| formula | case | functional | remark | result |
|---|---|---|---|---|
| amorphous HfO₂ with 6.7 OH/nm² | reaction O-H* + Hf(NEtMe)4 → O-Hf(NEtMe)3* + HNEtMe (Hf(NEtMe)4 = tetrakis(ethylmethylamido)hafnium) at a full inhibitor layer of (dimethylamino)trimethylsilane (bound by SiMe3(NMe2) + H* → SiC3H9* + C2H7N; 2.5 per nm²), supercell area 1.19 nm², p_gas = 10 Pa | transition-state theory on optB88-vdW//r2SCAN+rVV10 | not checked against measurements; a surface atom is drawn up, over an unknown barrier; one patch of a glass that a learned potential made; other bonds change too; with estimated vibrations | log10 of the rate constant of desorption of the gaseous product in s⁻¹ (250 °C) 9.4 |
| pristine Ru(10-10) | MoOCl4 adsorbed, supercell area 0.92 nm², p_gas = 10 Pa | transition-state theory on optB88-vdW//r2SCAN+rVV10 | not checked against measurements; a bond of the adsorbed molecule is much longer than in the gas; its electronic state is in doubt; r2SCAN+rVV10's magnetism here may be an artefact | log10 of the equilibrium fractional coverage by the intact molecule, ignoring reactions (250 °C) 0.0 |
| pristine Cu(111) | H2O adsorbed on a full inhibitor layer of (dimethylamino)dimethyl(octyl)silane (bound by SiMe2(nOct)(NMe2) → SiC12H28N* + ½ H2; 1.3 per nm²), simulation cell cross-section 1.48 nm² | r2SCAN+rVV10 | - | change in the cell's dipole moment on adsorption (positive if its positive end points outward) -0.14 e Å; change in work function on adsorption 0.17 eV; zero-point correction to the adsorption energy 0.04 eV; harmonic entropy of adsorption (250 °C, 1 bar) -112 J/(mol K) |
| Si(110), with one H on each top Si atom | reaction Si-H* + Si3H8 → Si-SiH2(SiH3)* + SiH4, 1.25 nm² cell | r2SCAN+rVV10 | - | H-Si distance at the transition state (a bond that the reaction forms) 1.91 Å; Si-Si distance at the transition state (a bond that the reaction forms) 2.52 Å; Si-H distance at the transition state (a bond that the reaction breaks) 1.89 Å; Si-Si distance at the transition state (a bond that the reaction breaks) 2.46 Å; lower bound on the transition state's imaginary frequency 809 cm-1 |
| pristine W(110) | reaction [C4H9S]* + MoF6 → F* + [C4H9S]MoF5* at a full inhibitor layer of butanethiol (bound by BuSH → C4H9S* + ½ H2; 6.1 per nm²), supercell area 1.48 nm², p_gas = 10 Pa | transition-state theory on rev-vdW-DF2//r2SCAN+rVV10 | not checked against measurements; each molecule is taken to wait as the bound ion; from a constrained structure, not a true saddle; the adsorbed precursor is ionized, so this holds only at about one per cell; the product can fall back, so it assumes a further step that takes 1 s; the top may be a constrained point on the way into the layer; with estimated vibrations | log10 of the net rate per site in s⁻¹, ignoring competing reactions (250 °C) -14.0; log10 of the net rate per site in s⁻¹, ignoring competing reactions (400 °C) -13.1; log10 of the net rate per site in s⁻¹, ignoring competing reactions (550 °C) -13.0 |
| amorphous SiO₂ with 4.1 OH/nm² | reaction O-H* + Ni(dmap)2 → O-Ni(dmap)* + Hdmap (Ni(dmap)2 = bis(1-dimethylamino-2-propoxo)nickel) at a full inhibitor layer of (dimethylamino)trimethylsilane (bound by SiMe3(NMe2) + H* → SiC3H9* + C2H7N; 2.8 per nm²), less one molecule per cell,, supercell area 1.45 nm², p_gas = 10 Pa | transition-state theory on optB88-vdW//r2SCAN+rVV10 | not checked against measurements; its electronic state is in doubt; no saddle was found; one patch of a glass that a learned potential made; the products lie above the transition state; the slab has a lower form; with estimated vibrations | log10 of the reaction probability per collision (250 °C) -4.0 |
| amorphous Si3N4 with 4.3 NH2 and 4.3 NH per nm², carrying the product of N-H* + CoCp2 → N-Co(C5H5)* + CpH | reaction Co(C5H5)* + H2 → CoH* + CpH, supercell area 1.16 nm², p_gas = 10 Pa | transition-state theory on rev-vdW-DF2//r2SCAN+rVV10 | not checked against measurements; a bond of the adsorbed molecule is much longer than in the gas; includes a rearrangement of the surface; its edge-sharing tetrahedra may be unusually reactive; one patch of a glass that a learned potential made; the precursor's own reaction is doubtful; the reference surface relaxed to a lower form; the slab has a lower form | log10 of the net rate per site in s⁻¹, ignoring competing reactions (150 °C) -10.8; log10 of the net rate per site in s⁻¹, ignoring competing reactions (250 °C) -7.3; log10 of the net rate per site in s⁻¹, ignoring competing reactions (350 °C) -5.1; log10 of the net rate per site in s⁻¹, ignoring competing reactions (450 °C) -3.4 |
| TiN(111), with a full layer of O in the places of the next N, and H on one O in three, carrying the product of O-H* + Ru(acac)2(CO)2 → O-Ru(acac)(CO)2* + Hacac | reaction Ru(acac)(CO)2* + H2 → RuH(CO)2* + Hacac, simulation cell cross-section 1.62 nm² | RPBE//r2SCAN+rVV10 | not checked against measurements; the precursor's own reaction is doubtful | activation barrier (from the adsorbed state) 1.33 eV; transition-state energy (relative to the separated reactants) 1.40 eV; reaction energy (from the separated reactants to the adsorbed products) 0.79 eV; reaction energy (from the separated reactants to the separated products) -0.35 eV; desorption energy of the gaseous product -1.14 eV |
| amorphous MoO₃ slab with a surface OH density of 4.1 per nm², modeling the native oxide on molybdenum | reaction Ru(EtCp)2 → C14H17Ru* + H* (by C-H scission, and then H2O leaves to the gas; Ru(EtCp)2 = bis(ethylcyclopentadienyl)ruthenium) at a full inhibitor layer of butanethiol (bound by BuSH + OH* → C4H9S* + H2O; 4.1 per nm²), less one molecule per cell,, supercell area 1.46 nm², p_gas = 10 Pa | transition-state theory on rev-vdW-DF2//r2SCAN+rVV10 | not checked against measurements; one patch of a glass that a learned potential made; with estimated vibrations | log10 of the rate constant of the reaction from the adsorbed state in s⁻¹ (250 °C) -6.8 |
| amorphous Ta₂O₅ with 4.7 OH/nm² after CpRu(CO)2Et reacts as O-H* + RuCpEt(CO)2 → O-Ru(C₅H₅)(CO)₂* + C₂H₆ | reaction Ru(C5H5)(CO)2* + H2 → RuH(CO)2* + CpH, simulation cell cross-section 1.27 nm² | rev-vdW-DF2//r2SCAN+rVV10 | not checked against measurements; a higher saddle may lie on the way; one patch of a glass that a learned potential made; the slab has a lower form | activation barrier (from the adsorbed state) 1.29 eV; transition-state energy (relative to the separated reactants) 1.22 eV |
| pristine Mo(110) | reaction InCp → In* + C5H5* (InCp = (cyclopentadienyl)indium) at a full inhibitor layer of (dimethylamino)trimethylsilane (bound by SiMe3(NMe2) → SiC5H14N* + ½ H2; 2.0 per nm²), supercell area 1.54 nm², p_gas = 10 Pa | transition-state theory on r2SCAN+rVV10 | not checked against measurements; a higher saddle may lie on the way; from a constrained structure, not a true saddle; the inhibitors move aside, over an unknown barrier; the top may be a constrained point on the way into the layer; with estimated vibrations | log10 of the prefactor of the reaction from the adsorbed state in s⁻¹ (250 °C) 12.1; log10 of the rate constant of the reaction from the adsorbed state in s⁻¹ (250 °C) 7.0 |
| pristine Pt(111) | reaction MoO2(acac)2 → MoO2(acac)* + acac* (MoO2(acac)2 = bis(acetylacetonato)dioxomolybdenum), simulation cell cross-section 1.67 nm² | RPBE//r2SCAN+rVV10 | r2SCAN+rVV10 missed its lab check on barriers; a lower path may exist; a structure isn't fully relaxed; the saddle covers only part of the step | activation barrier (from the adsorbed state) 0.70 eV |
| disordered RuO₂ layer on Ru(0001), with 3.8 OH per nm² (a model of ruthenium's native oxide) | reaction [C4H9S]* + Hf(NMe2)4 → NMe2* + [C4H9S]Hf(NMe2)3 (Hf(NMe2)4 = tetrakis(dimethylamido)hafnium) at a full inhibitor layer of butanethiol (bound by BuSH + OH* → C4H9S* + H2O; 3.8 per nm²), less one molecule per cell,, supercell area 1.57 nm², p_gas = 10 Pa | transition-state theory on optB88-vdW//r2SCAN+rVV10 | not checked against measurements; from a constrained structure, not a true saddle; its electronic state is in doubt; one patch of a glass that a learned potential made; the reference layer relaxed to a lower form; the true top may be higher; with estimated vibrations | log10 of the reaction probability per collision (250 °C) -10.5 |
| bare cubic-phase TaN(100) with a distortion | MoCl5 adsorbed on a full inhibitor layer of (dimethylamino)trimethylsilane (bound by SiMe3(NMe2) → SiC5H14N* + ½ H2; 1.9 per nm²), simulation cell cross-section 1.54 nm² | r2SCAN+rVV10 | not checked against measurements; its electronic state is in doubt; the ideal slab's distortion is peculiar to this cell | molecular adsorption energy (negative if bound) -6.67 eV |
| (0001)-oriented 4H-SiC whose topmost Si atoms each carry one OH | reaction O-H* + Hf(MeCp)2Me(OMe) → O-Hf(MeCp)2(OMe)* + CH4 (Hf(MeCp)2Me(OMe) = methoxo(methyl)bis(methylcyclopentadienyl)hafnium), supercell area 0.98 nm², p_gas = 10 Pa | transition-state theory on optB88-vdW//r2SCAN+rVV10 | r2SCAN+rVV10 missed its lab check on sticking probabilities; on the hexagonally stacked one of this polytype's two terraces; the saddle may be that of another motion | log10 of the net rate per site in s⁻¹, ignoring competing reactions (150 °C) -6.8; log10 of the net rate per site in s⁻¹, ignoring competing reactions (250 °C) -6.4; log10 of the net rate per site in s⁻¹, ignoring competing reactions (350 °C) -6.1; log10 of the net rate per site in s⁻¹, ignoring competing reactions (450 °C) -5.8 |
| bare Co(0001) | reaction [C4H9S]* + MoCl5 → Cl* + [C4H9S]MoCl4 at a full inhibitor layer of butanethiol (bound by BuSH → C4H9S* + ½ H2; 6.1 per nm²), 1.47 nm² cell | r2SCAN+rVV10 | not checked against measurements | reaction energy (from the separated reactants to the adsorbed products) -0.90 eV |